Computed values

r2SCAN predicts that the (0001) face of CdZr₄N₃ in P6₃/mmc has a surface energy of 1.49 J/m2.
r2SCAN+U predicts that the (103) face of CuBO₂ in I4̄2d has a surface energy of 0.66 J/m2.
r2SCAN predicts that the (012) face of ScTiNiSi₂ in Pmmn (nonmagnetic calculation) has a surface energy of 1.86 J/m2.
r2SCAN predicts that the (114) surface of LiSi2BO6 in I-42d has a surface energy of 1.28 J/m2.
r2SCAN+rVV10 gives the (001) face of Li₂Ru₄Ga₂Al₃ in I4/mmm a surface energy of 0.66 J/m2.
r2SCAN+rVV10 gives the (01-12) surface of SiB6CP6 in R3m (remark: may be polar) a surface energy of 2.58 J/m2.
r2SCAN predicts that the (10-1) surface of K3Gd3O5NH in C2/m has a surface energy of 0.64 J/m2.
r2SCAN predicts that the (111̄) face of Be₁₁Al₂Si₁₁P₂₄ in C2 (remark: may be polar) has a surface energy of 1.47 J/m2.
r2SCAN predicts that the (100) face of Li₄Zn₃S₅ in I4̄m2 has a surface energy of 0.53 J/m2.
r2SCAN gives the (110) face of Li₂ZnSnS₄ in Pc a surface energy of 0.38 J/m2.
r2SCAN+rVV10 gives the (101) face of AgBi₃ in Imm2 (remark: perhaps lowered by a distortion) a surface energy of 0.50 J/m2.
r2SCAN gives the (102) surface of InAlCl4 in P21/c a surface energy of 0.06 J/m2.